Calculated properties

r2SCAN meta-GGA run on Ba3Cu3Sc3InO12 in #23 finished: hole mass (along a) = 4.5 m_e, hole mass (along b) = 4.6 m_e, hole mass (along c) = 4.8 m_e